Formula, Space group, System, Functional, Result
Hf₂Ir₂Zn, P4/mbm, -, DFT (r2SCAN), lattice constant a 7.592 Å; lattice constant c 3.111 Å; density 14.94 g/cm³; mean distance to the nearest neighbour 2.726 Å
C₁₈H₁₀Br₂N₂O₄, P2₁/c, -, r²SCAN+D3(BJ), lattice constant a 11.83 Å; lattice constant b 4.797 Å; lattice constant c 14.60 Å; density 2.002 g/cm³; mean distance to the nearest neighbour 1.212 Å; β of the conventional cell 106.9 °
PdTeO3, P21/m, +1% biaxial strain in the (001) plane, r²SCAN+rVV10, lattice constant a 3.921 Å; lattice constant b 6.299 Å; lattice constant c 6.316 Å; density 6.145 g/cm³; mean distance to the nearest neighbour 1.930 Å; shortest distance from Te to its first shell of neighbours 1.890 Å
Cr₂Mn, C2/m, -, DFT (r2SCAN), lattice constant a 8.835 Å; lattice constant b 2.801 Å; lattice constant c 5.616 Å; density 8.011 g/cm³; mean distance to the nearest neighbour 2.405 Å; β of the conventional cell 108.6 °